{"formula": "orthorhombic GdAsTe", "sg": "Pnma", "xc": "r²SCAN", "theoretical density [g/cm^3]": 7.67, "signed distance to the hull of all other phases (positive above) [meV atom⁻¹]": -41, "atomisation energy per atom [eV/atom]": 4.40}
{"formula": "orthorhombic MgAuZn", "sg": "Pnma", "xc": "r2SCAN+rVV10", "theoretical density [g/cm^3]": 9.18, "signed distance to the hull of all other phases (positive above) [meV atom⁻¹]": 5, "atomisation energy per atom [eV/atom]": 2.83, "N(E_F) [per eV per atom]": 0.34}
{"formula": "rhombohedral AlSiTe", "sg": "R3̄m", "xc": "r2SCAN+rVV10", "theoretical density [g/cm^3]": 3.71, "signed distance to the hull of all other phases (positive above) [meV atom⁻¹]": 3, "atomisation energy per atom [eV/atom]": 3.97}
{"formula": "tetragonal Zn₁₅Be₁₆GeSe₃₂", "sg": "I4̄", "case": "spin-restricted", "xc": "B3LYP", "theoretical density [g/cm^3]": 4.64}
{"formula": "orthorhombic Ba₅Bi₃O₁₁", "sg": "Amm2", "xc": "r²SCAN", "theoretical density [g/cm^3]": 7.05, "signed distance to the hull of all other phases (positive above) [meV atom⁻¹]": 75, "atomisation energy per atom [eV/atom]": 4.64, "N(E_F) [per eV per atom]": 0.03}
{"formula": "orthorhombic Y₃Co₂Si₇", "sg": "Cmmm", "xc": "r²SCAN", "theoretical density [g/cm^3]": 4.89, "signed distance to the hull of all other phases (positive above) [meV atom⁻¹]": 47, "atomisation energy per atom [eV/atom]": 5.17, "N(E_F) [per eV per atom]": 0.46}
{"formula": "Er2CuGa", "sg": "P4/mmm", "xc": "r²SCAN", "theoretical density [g/cm^3]": 9.34, "signed distance to the hull of all other phases (positive above) [meV atom⁻¹]": 40, "N(E_F) [per eV per atom]": 0.54}
{"formula": "orthorhombic Au₃In₂₀TiSe₃₂", "sg": "Fmm2", "xc": "r2SCAN+rVV10", "theoretical density [g/cm^3]": 5.70, "signed distance to the hull of all other phases (positive above) [meV atom⁻¹]": 63, "atomisation energy per atom [eV/atom]": 3.39, "N(E_F) [per eV per atom]": 0.09}
{"formula": "monoclinic Pt₃Bi₄Te₂", "sg": "P2₁", "xc": "r2SCAN+rVV10", "theoretical density [g/cm^3]": 12.33, "signed distance to the hull of all other phases (positive above) [meV atom⁻¹]": 3, "atomisation energy per atom [eV/atom]": 4.06, "N(E_F) [per eV per atom]": 0.45}
{"formula": "monoclinic InGaO₃", "sg": "C2/m", "xc": "r2SCAN+rVV10", "theoretical density [g/cm^3]": 6.32, "signed distance to the hull of all other phases (positive above) [meV atom⁻¹]": 10, "atomisation energy per atom [eV/atom]": 4.87}
{"formula": "Zn16Si16Sb31N", "sg": "C2", "xc": "HSEsol", "theoretical density [g/cm^3]": 5.26, "signed distance to the hull of all other phases (positive above) [meV atom⁻¹]": 87}
{"formula": "orthorhombic YPd₄Si₂", "sg": "Pnma", "xc": "r²SCAN", "theoretical density [g/cm^3]": 8.50, "signed distance to the hull of all other phases (positive above) [meV atom⁻¹]": 52, "atomisation energy per atom [eV/atom]": 5.10, "N(E_F) [per eV per atom]": 0.29}
{"formula": "monoclinic TmAgW₂O₈", "sg": "P2/c", "xc": "HSE", "theoretical density [g/cm^3]": 8.37, "signed distance to the hull of all other phases (positive above) [meV atom⁻¹]": 35}
{"formula": "orthorhombic UMoC₂", "sg": "Pnma", "xc": "GGA-PBEsol", "theoretical density [g/cm^3]": 12.20, "signed distance to the hull of all other phases (positive above) [meV atom⁻¹]": -142, "N(E_F) [per eV per atom]": 0.58}
{"formula": "MgIn2GeN4", "sg": "Pmn21", "xc": "r²SCAN", "theoretical density [g/cm^3]": 5.84, "atomisation energy per atom [eV/atom]": 4.09}
{"formula": "monoclinic ThCCl", "sg": "C2/m", "xc": "r2SCAN+D4", "theoretical density [g/cm^3]": 7.06, "signed distance to the hull of all other phases (positive above) [meV atom⁻¹]": -74, "N(E_F) [per eV per atom]": 0.37}